Simulation summary

Formula, Symmetry, Case, Method, Substitution energy [eV]
IrRhNi2Al4, P4/mmm, "Cu_Ni defect, 1 out of 8", HSE, 0.86